Simulation summary

Q: What does LDA give for orthorhombic CoTaZr (Fmmm, No. 69)?
A: The computed band gap is 0.00 eV.

Q: What does PBEsol give for BaCaPb (Pnma)?
A: The computed band gap is 0.20 eV.

Q: What does MS2 give for SrY2S4 (P2/m)?
A: The computed band gap is 1.97 eV.
In experiments on SrY2S4 (orthorhombic, Pnma), the band gap is 3.1 eV.

Task: estimate the LDA result for 2H-NbS2 (P63/mmc).
Answer: computed band gap 0.00 eV
Experimentally, NbS2 (P63/mmc) has a band gap of 0 eV (2H, a metal, no gap).

Q: What does r2SCAN give for L21 Co2FeSi?
A: The computed band gap is 0.00 eV.

Q: What does AM05 give for tetragonal SnHgSrBa (P4/mmm, No. 123) (1 + 1 superlattice)?
A: The computed band gap is 0.00 eV.

Q: What does PBEsol give for tetragonal TlCuSe2 (I-42d, No. 122)?
A: The computed band gap is 0.00 eV.

Q: What does TM give for rhombohedral Pd3CoFe (R3m, No. 160)?
A: The computed band gap is 0.00 eV.